compound & symmetry & system & theory & remark & energy per atom referenced to the P4/nmm-ordered phase with 17% unlike pairs [meV/atom] \\
\hline
CoIr & #129 & P4/nmm-ordered, unlike-pair fraction 50% & PW91 & doubtful: it includes the strain energy of another functional's geometry & -1.262 \\